compound; symmetry; system; method; remark; result
alpha-quartz silica; #154; Al atom occupying a Si lattice site paired with a vacancy on the O sublattice, charge 0, spin 1/2, about C1 symmetry, nucleus: Al with 3 O at 1.67 to 1.69 Å, part of the defect, 3.09 Å from the atom with the most spin; PBEsol on HSE06 geometries; "this charge is never the stable one; the isotropic part lacks core polarization"; "isotropic component of the aluminum-27 hyperfine interaction 74.0 MHz; axial part b of the aluminum-27 hyperfine interaction (A∥ = A_iso + 2b) 7.63 MHz"
substitutional V at the Mo site in freestanding monolayer 2H-MoS₂ under 2% biaxial tensile strain; -; -; DFT-HSE06; such values missed their lab check; "(0/−1) acceptor level above the valence band 0.71 eV; (0/−1) acceptor level below the conduction band 1.05 eV; (0/-1) transition level referenced to vacuum -5.57 eV"